Computed values

When a Ga atom (neighbours O at 1.83, 1.88, 1.97, 2.01 and 2.04 Å; H at 2.05 Å; nearest metal Ga at 2.98 Å; 2.03 Å from the defect) at an O vacancy holding one H (charge 0; as H on metal; the missing O was bonded to 3 Ga; nearest metals Ga at 1.8 Å, Ga at 2.0 Å, Ga at 2.7 Å, Ga at 3.1 Å and Ga at 3.4 Å) in In-Ga-O in the amorphous phase (In:Ga at. ratio 1:5) is calculated with HSE06 on r²SCAN geometries (remark: a learned potential made the glass; this form is never the stable one in HSE06), the s-channel spin population in the atom's projector augmented-wave sphere is 0.005 electrons, the p spin population ρ_p inside the atom's PAW sphere is 0.005 electrons and the d-orbital spin population in the atom's PAW sphere is 0.002 electrons.
When the gas-phase reaction HCl + cyclo[CH2SiH2CH2SiH2] → CH3SiH2CH2SiH2Cl (second reactant: a molecular model of a carbosilane ring of two Si; surface modeled: a low-k organosilicate) is calculated with transition-state theory with Eckart tunneling on r²SCAN-D4//ωB97X-D3(BJ) (remark: not checked against measurements), the log10 of the high-pressure-limit rate constant (cm³ molecule⁻¹ s⁻¹) at 100 °C is -26.3, the log10 of the high-pressure-limit rate constant (cm³ molecule⁻¹ s⁻¹) at 200 °C is -23.4, the log10 of the high-pressure-limit rate constant (cm³ molecule⁻¹ s⁻¹) at 300 °C is -21.5 and the log10 of the high-pressure-limit rate constant (cm³ molecule⁻¹ s⁻¹) at 400 °C is -20.1.
We ran ωB97M-V//ωB97X-D3(BJ) on gaseous Rh(thd)(CO) (name: carbonyl(2,2,6,6-tetramethyl-3,5-heptanedionato)rhodium) and found that its ΔE for cation relaxation from the neutral equilibrium structure is -0.23 eV and its E(anion//anion) − E(anion//neutral) is -0.47 eV.
When [Cu(C₃H₆NO₂)(H₂O)₄]+ (solvent: water) (octahedral, doublet, ligand bound by 1 amine N and 1 carboxyl O; ligand, in any protonation state: β-alaninate) is calculated with B3LYP-D4/C-PCM with no outer waters, the maximum harmonic vibrational wavenumber is 3844 cm⁻¹.
We ran RPBE//r²SCAN+rVV10 on the reaction ZrBr2* + F* + HBr(g) → ZrBr3* + HF(g) at a top Zr atom (originally bonded to 6 F) on β-ZrF4(100) (1.54 nm² cell) (remark: not checked against measurements; a state may be metastable) and found that its ΔE_uptake of the ligand is 0.91 eV.
When the SiN(C(CH₃)(NCH(CH₃)₂))(CH(CH₃)₂) adsorbate on the (111) face of copper is calculated with optB88-vdW//rev-vdW-DF2 (remark: the same calculation in rev-vdW-DF2 missed its lab check), the formation energy with CH₄(g), NH₃(g), SiH₄(g) and H₂(g) as reference species is 5.52 eV.
We ran r²SCAN + one-dimensional multiphonon theory with HSE06 coupling on a Ge interstitial in zincblende Si₀.₅Ge₀.₅ (F4̄3m, no. 216) (atomically ordered alloy, net magnetization 0 μB/cell (q = +2), 1 μB/cell (q = +1)) (remark: one charge is never the lowest (negative U); from an extrapolated curve; other routes probably dominate; such values missed their lab check badly, and real capture can be far faster) and found that its direct non-radiative multiphonon capture cross-section for holes at 300 K, defect initially in charge state +1 is 1.6e-23 cm².
When a P substitutional on Al in ordered In₀.₇₅Al₀.₂₅As (P4̄3m, no. 215) (ordered alloy) is calculated with DD-RSH-CAM, the ZPL for capture of a valence-band hole (initial charge state +1) is 0.70 eV, the lattice reorganization energy λ (h⁺ capture, initial q = +1) is 0.23 eV, the mean phonon energy ħω for hole capture at q = +1 is 22 meV, the lower bound on the electron–phonon coupling strength (Huang–Rhys S) for hole capture at defect charge +1 is 10.4, the classical NMP hole-capture barrier (initial charge state +1) is 0.24 eV and the luminescence band maximum for radiative capture of a hole by the defect with charge +1 is 0.47 eV.
We ran CCSD(T)//ωB97X-D3(BJ) on the gas-phase dissociative ionization e⁻ + NEtMe → C2H5 + NMe⁺ (rearranged) + 2 e⁻ (parent molecule: ethylmethylaminyl radical) (remark: not checked against measurements) and found that its thermodynamic threshold energy at 0 K is 10.68 eV.
We ran RPBE//rev-vdW-DF2 on the reaction hfac* + O* → CF3C(O)CC(CF3)O* + OH* on Ir(211) (hfac: hexafluoroacetylacetonate) (remark: a much lower path may exist) and found that its reaction barrier referenced to the separately adsorbed reactants is 1.77 eV.
When a Ga atom (bonded to 4 O; 3.88 Å from the defect) at an O vacancy (charge +2; the missing O was bonded to 2 In and 1 Ga; nearest metals In at 2.2 Å, Ga at 2.9 Å, Zn at 3.2 Å, In at 3.4 Å and Ga at 3.8 Å) in amorphous phase of In-Ga-Zn-O with 2:1:1 cation stoichiometry is calculated with DFT (r2SCAN) (remark: not checked against measurements; a learned potential made the glass; without the cell's charged background, about 0.2 eV higher per unit of positive charge; with the core hole its sign may differ), the Ga 1s BE shift (initial state only) vs. mean Ga BE of the defect-free film is 0.28 eV and the initial-state Ga 1s core-level binding energy shift relative to the same atom in the defect-free structure is 0.11 eV.
When the gas-phase dissociative ionization e⁻ + NiPr2 → CH3CHNCH(CH3)2⁺ + CH3 + 2 e⁻ (parent molecule: diisopropylaminyl radical) is calculated with ωB97M-V//ωB97X-D3(BJ) (remark: not checked against measurements), the thermodynamic threshold energy at 0 K is 9.25 eV.
We ran binary-encounter-Bethe (BEB) theory on Hartree-Fock orbitals with an ωB97M-V threshold on gaseous SbBr (name: antimony monobromide) (remark: not checked against measurements) and found that its electron-impact total ionization cross section (TICS) at 70 eV is 9.01 Å², its electron-impact total ionization cross section (TICS) at 100 eV is 8.16 Å², its electron-impact total ionization cross section (TICS) at 200 eV is 5.85 Å², its electron-impact total ionization cross section (TICS) at 500 eV is 3.18 Å² and its electron-impact total ionization cross section (TICS) at 1000 eV is 1.86 Å².
We ran hybrid DFT (HSE06) on a Mo substitutional on In in ordered In₀.₁₂₅Al₀.₈₇₅N (Cm, no. 8) (ordered alloy) (remark: less sure for a partly filled d or f shell; the host's gap may be too narrow) and found that its ε(+3/+2) − E_v is 1.02 eV, its E_c − ε(+3/+2) is 3.53 eV, its ε(+2/+1) − E_v is 1.66 eV, its E_c − ε(+2/+1) is 2.89 eV, its ε(+1/0) − E_v is 3.65 eV and its E_c − ε(+1/0) is 0.90 eV.
We ran optB86b-vdW on MoSe₂ (3 layers, stacking AbA/CaC/AbA) (site order: bottom to top, uppercase = anion) (remark: not checked against measurements) and found that its V_2 − V_1 (mean electrostatic potential at each layer's atoms, layers numbered from the bottom) is 57.7 mV and its V_3 − V_2 (mean electrostatic potential at each layer's atoms, layers numbered from the bottom) is -57.7 mV.
We ran HSE06 (partly with r²SCAN force constants) + T-matrix and Boltzmann transport on a C substitutional on Al in zincblende AlAs (F4̄3m, no. 216) (charge state -1, free-carrier scattering neglected, defect concentration 1 × 10²⁰ cm⁻³, T = 300 K, RTA) (remark: the same calculation in r2SCAN missed its lab check on dopants that give free carriers; the defect's scattering is probably a little low; from a small supercell, whose images affect the defect strongly; the force constants are rough) and found that its frequency up to which the spectral thermal conductivity integrates to 50% of κ_lat is 1.9 THz and its phonon MFP Λ at κ_cum/κ_L = 50% is 150 nm.
When the gas-phase dissociative electron attachment e⁻ + ZrCl2(NH2) → ZrCl(NH2) + Cl⁻ is calculated with B2GP-PLYP-D3(BJ)//ωB97X-D3(BJ) (remark: not checked against measurements; a ground state's spin is unsure), the thermodynamic threshold energy at 0 K is 1.96 eV.
We ran PBE0-D3(BJ)//ωB97X-D3(BJ) on the gas-phase dissociative ionization e⁻ + MoOCl(NMe2) → MoCl(NMe2)⁺ + O + 2 e⁻ (remark: not checked against measurements; a ground state's spin is unsure) and found that its thermodynamic threshold energy at 0 K is 13.17 eV.
We ran DFT (r2SCAN) on an O atom (bonded to 1 In, 1 Ga and 2 Zn; 3.49 Å from the defect) at an O vacancy holding two H (charge 0; as two H on metals; the missing O was bonded to 1 In, 1 Ga and 2 Zn; nearest metals Ga at 1.9 Å, Zn at 2.1 Å, Zn at 2.1 Å, In at 2.4 Å and Zn at 3.3 Å) in amorphous phase of In-Ga-Zn-O with 2:1:3 cation stoichiometry (remark: not checked against measurements; a learned potential made the glass; with the core hole its sign may differ) and found that its O 1s BE shift (initial state only) vs. mean O BE of the defect-free film is 0.25 eV and its initial-state O 1s core-level binding energy shift relative to the same atom in the defect-free structure is 0.04 eV.
We ran hybrid DFT (HSE06) on Si in an interstitial position in ordered Hf₀.₅Zr₀.₅O₂ (Cmmm, no. 65) (remark: a lower state may be missing; the host's gap may be too narrow; this method missed its lab check) and found that its ε(+4/+2) − E_v is 4.20 eV and its E_c − ε(+4/+2) is 1.11 eV.
When an In atom (bonded to 5 O; 3.89 Å from the defect) at an O vacancy holding one H (charge +1; as H on metal; the missing O was bonded to 1 In and 3 Zn; nearest metals Zn at 1.9 Å, Zn at 2.0 Å, Zn at 2.2 Å, In at 2.4 Å and Zn at 3.0 Å) in In-Zn-O in the amorphous phase (In:Zn at. ratio 1:1) is calculated with HSE06 on r²SCAN geometries (remark: such values missed their lab check, which had only other elements; a learned potential made the glass), the C_Q (e²qQ/h) of ¹¹⁵In is 178 MHz.
When Ru in place of one Si atom 2.7 Å below the Si-terminated IrSi(011) surface (axes b < a < c) is calculated with rev-vdW-DF2 (remark: this method missed its lab check on pure metals; a whole plane shifted sideways, so it may depend on the slab's size; reference state: a whole plane shifted sideways, so it may depend on the slab's size), the impurity segregation energy, E(this site) − E(same site type 4.5 Å deep) is 0.33 eV.
When an O atom (bonded to 3 In and 1 Zn; to 3 In and 2 Zn without the defect; 2.66 Å from the defect) at an O vacancy holding one H (charge +1; as H on metal; the missing O was bonded to 3 In and 1 Zn; nearest metals Zn at 2.0 Å, In at 2.1 Å, In at 2.2 Å, In at 2.7 Å and Zn at 2.8 Å) in In-Zn-O in the amorphous phase (In:Zn at. ratio 1:3) is calculated with DFT (r2SCAN) (remark: such values missed their lab check; a learned potential made the glass), the electric quadrupole coupling constant C_Q of the O-17 nucleus is 5.58 MHz and the η (EFG) is 0.71.
When Zr₂Al₄C₅ (R3̄m, no. 166) (structure optimized with r2SCAN) is calculated with DFT (r2SCAN), the a-axis ρ₀λ figure of merit in the constant-mean-free-path approximation is 30.1 ×10⁻¹⁶ Ω m², the (ρ₀λ)_c, constant mean free path is 113 ×10⁻¹⁶ Ω m² and the ρ_0λ from the directionally averaged conductivity in the constant-mean-free-path approximation is 39.9 ×10⁻¹⁶ Ω m².
When Al(NMe2)3 adsorbed on bare α-Al2O3(0001) (molecularly adsorbed at 0.73 per nm²) is calculated with RPBE-D3//r²SCAN+rVV10 (remark: not checked against measurements; partly dissociated, with a bond stretched by over 18%; counts from the monomer, though the vapour can be largely dimers), the adsorption energy (negative if bound) is -6.06 eV.
When the gas-phase reaction SnCl3(NEtMe) → SnHCl3 + MeN=CHMe is calculated with r²SCAN-D4//PBE0-D3(BJ) (remark: not checked against measurements), the one-step activation enthalpy at 298 K is 198.6 kJ/mol.
When Y-substituted polar orthorhombic Hf₀.₅Zr₀.₅O₂ with Y on 6.25% of cation sites and 1.56% of the O sites vacant to compensate it ((001) film, equibiaxial strain +3%, one SQS realization (Hf₁₅Zr₁₅Y₂O₆₃), lowest unconstrained path found for polarization switching in 32 f.u.) is calculated with HSE06 on r²SCAN+rVV10 geometries (remark: not checked against measurements; the path passes a structure below both polar states; its saddle is one of uniform reversal), the ferroelectric switching energy barrier is 11.3 meV per formula unit.
We ran DFT (r2SCAN) on missing O atom with S added, near the boundary of amorphous Al₂O₃ on amorphous In₃GaZn₂O₈ (0.4 Å from interface 1 on the amorphous Al₂O₃ side) (remark: one site in one model; a lower structure may be missing; not checked against measurements) and found that its passivation reaction energy (negative if exothermic) exchanging atoms with orthorhombic S8 (Fermi level at mid-gap of amorphous In3GaZn2O8) is 1.88 eV and its ΔE for passivation by H₂S with H₂ released, negative if exothermic, E_F at mid-gap of a-In₃GaZn₂O₈ is 2.16 eV.
We ran ωB97M(2)//PBE0-D3(BJ) on the gas-phase reaction AlHMe2 + HF → AlHMeF + CH4 and found that its enthalpy of reaction at 298 K is -193.1 kJ/mol.
When the metathesis reaction MoCl₅ + Zn(C₂H₅)₂ → Mo(C₂H₅)Cl₄ + Zn(C₂H₅)Cl in the gas phase is calculated with PW6B95-D3(BJ)//ωB97X-D3(BJ) (remark: not checked against measurements), the enthalpic barrier at 298 K from infinitely separated reactants along the doublet reaction path is -30.6 kJ/mol.
When the etch reaction AgCl(s) + CF3COOH(g) → Ag(CF3COO)(g) + HCl(g) of AgCl bulk (Fm-3m) is calculated with RPBE//r²SCAN+rVV10 (remark: only r2SCAN+rVV10 has a lab check's verdict), the ΔE_overall per atom removed is 1.55 eV.
When the gas-phase reaction MoF5(NHMe) → MoF5 + NHMe is calculated with a collision-limit estimate on PBE0-D3(BJ) (remark: not checked against measurements), the upper bound on log10(k∞/s⁻¹) at 200 °C is -2.7, the upper bound on log10(k∞/s⁻¹) at 300 °C is 1.2 and the upper bound on log10(k∞/s⁻¹) at 400 °C is 3.9.